With r²SCAN, we obtain for Mn3 Si1 (P63/mmc, #194) a net magnetic moment per magnetic atom induced by 1% strain of 0.022 μB, a magnetisation induced by a 1% strain of 15 mT and an energy of the lowest collinear state above the unstrained magnetic structure of 101.1 meV per magnetic atom. With r²SCAN, we obtain for Ca3 Ir1 O6 (R-3, #148) a bulk modulus B0 of 115 GPa.